We ran HSE06 on CrTe2 [P63mc, hexagonal] and found that its theoretical energy band gap is 0.00 eV.

We ran HSE06 on AuBr4Cs5 [I4/mmm, tetragonal] and found that its theoretical energy band gap is 3.23 eV.

When AgBr8Cu2K3 [P-3m1, trigonal] is calculated with r2SCAN+U+rVV10, the theoretical energy band gap is 0.00 eV.

We ran HSE06 on Cs2I6LiPu [C2/m, monoclinic] and found that its theoretical energy band gap is 3.12 eV.

We ran HSE06 on CsMgNpF6 [Imma] and found that its theoretical energy band gap is 3.84 eV.

When CrNa2O24P6Ti3 [P1, triclinic] is calculated with r2SCAN+U, the theoretical energy band gap is 0.64 eV.

When CsP2S6ScSe [C2, monoclinic] is calculated with HSE06, the theoretical energy band gap is 2.98 eV.

When Cr5RhV6 [Immm, orthorhombic] is calculated with r2SCAN, the theoretical energy band gap is 0.00 eV.

When F4KPd [Cmcm, orthorhombic] is calculated with HSE06, the theoretical energy band gap is 1.76 eV.

When Ag2InSnS4 [Pmn21] is calculated with HSE06, the theoretical energy band gap is 0.00 eV.

We ran HSE06 on K2PuHfO6 [Fm-3m] and found that its theoretical energy band gap is 2.16 eV.

We ran HSE06 on CsH2PdRb [R3m, rhombohedral] and found that its theoretical energy band gap is 2.71 eV.